DFT results

With rev-vdW-DF2, we obtain for a neutral Te vacancy in WMoSe2Te2 in P-6m2 (24-atom cell, from the pure elements) an E_f of 2.3 eV.